Computed values

We ran r²SCAN+rVV10 on LuOI in P4/nmm, #129 and found that its net moment is 0.0 μB per atom. When BaCaSiO4 in P3m1, #156 is calculated with DFT (r2SCAN), the net moment is 0.0 μB per atom. We ran DFT (r2SCAN) on Lu3RhPt2Sn3 in P-62m, #189 and found that its net moment is 0.0 μB per atom. When KBaBi4 in F-43m is calculated with DFT (r2SCAN), the net moment is 0.0 μB per atom. We ran DFT (PBE) on ThMnCuSi2 in P42/mmc, #131 and found that its net moment is 0.0 μB per atom. When Cs2SnBi2 in P42/mcm, #132 is calculated with hybrid DFT (HSE06), the net moment is 0.0 μB per atom. When Fe4Co3Ga in Im-3m, #229 is calculated with DFT (r2SCAN), the net moment is 2.2 μB per atom. We ran r²SCAN+rVV10 on Ba2Cd2P2Te in R-3m, #166 and found that its net moment is 0.0 μB per atom.